Calculated properties

Na1 Sc1 Se2 (space group R-3m), carriers: electrons, per-atom: 0.1 by DFT-r2SCAN -> T_c at 0.1 e/atom electron doping (r2SCAN) 0.0 K, superconducting critical temperature T_c at an electron doping of 0.1 per atom (anisotropic theory, r2SCAN) 0.0 K, EPC constant λ at an n-type doping level of 0.1 electrons/atom (r2SCAN) 0.20, Allen-Dynes logarithmic average frequency ω_ln for n-type doping of 0.1 carriers per atom, calculated with r2SCAN 17.4 meV
B4 Hf1 Mg1 (space group P6/mmm) by DFT-r2SCAN -> volume per atom 9.8 Å³ per atom
K2NaAl3Sn15 (space group P1), temperature: 300 by Boltzmann equation in r²SCAN+rVV10 -> directionally averaged lattice thermal conductivity κ_L at 300 K from the r2SCAN phonon BTE 0.58 W/(m K), 300 K lattice thermal conductivity (LTC) in the lowest-κ direction from r2SCAN Boltzmann transport calculations 0.52 W/(m K), κ_ph anisotropy ratio (max/min, 300 K, r2SCAN-BTE) 1.32, mean relative spectral width of the phonon modes at 300 K from Boltzmann transport theory at the r²SCAN level 4.23 %
K2 Mg3 Te4 (space group Cm) by r²SCAN+rVV10 -> computed lowest direct bandgap 2.90 eV
ScSe2S (space group Cmcm) by G0W0 from r²SCAN -> G0W0 electron inelastic scattering length at 5 eV 1.8 nm, τ_h at 2 eV (G₀W₀) 19.0 fs, G0W0 hole inelastic mean free path at 2 eV 9.1 nm
Co1 Sb1 Sc1 (space group F-43m) by DFT-r2SCAN -> shear modulus G 61 GPa, E 150 GPa
Tb2Ni6GaAl9 (space group P6/mmm) by DFT-r2SCAN -> phonon-limited resistivity at 300 K along the most conductive direction (r2SCAN) 7.88 micro-ohm cm, ρ_max/ρ_min over crystal directions in r2SCAN 3.65, r2SCAN electron-phonon resistivity at 77 K in the Ziman approximation 2.01 micro-ohm cm, temperature coefficient of resistivity (TCR) due to electron-phonon scattering at 300 K, calculated with r2SCAN 0.380 % per K, electron transport lifetime τ_tr at 300 K (Drude model, r2SCAN) 20.7 fs, r2SCAN plasma frequency 3.94 eV
Be2 Ga2 O7 Sn1 (space group Cmc21) by DFT-HSE06 -> computed bandgap energy 4.13 eV
Sc6Si10O29 (space group P-1) by DFT-r2SCAN -> bulk modulus B_0 134 GPa
K1 O2 V1 (space group C2/m), temperature: 300 by Boltzmann equation in PET-OMat, on a structure that the potential relaxed and DFT didn't -> mean LTC at 300 K (phonon Boltzmann equation, machine-learned force field) 6.91 W/(m K), highest principal lattice thermal conductivity at 300 K from the Peierls–Boltzmann equation with a machine-learned force field 7.91 W/(m K), lattice thermal conductivity along the least conductive direction at 300 K (BTE, machine-learned potential) 5.26 W/(m K), lattice thermal conductivity anisotropy ratio κ_max/κ_min at 300 K (BTE, machine-learned potential) 1.50, orientation-averaged phonon thermal conductivity at 300 K excluding phonon-isotope scattering (BTE with MLIP force constants) 6.95 W/(m K), average phonon linewidth-to-frequency ratio at 300 K from the Boltzmann transport equation with a machine-learned interatomic potential 3.14 %
Al1 H2 O4 V1 (space group C2/m) by r²SCAN+rVV10 -> shear modulus G 58 GPa, E 151 GPa
Al1 Ga1 N4 Si1 Zn1 (space group Pc) by DFT-HSE06 -> computed lowest direct bandgap 4.87 eV, bandgap calculated with spin–orbit coupling (SOC) 4.75 eV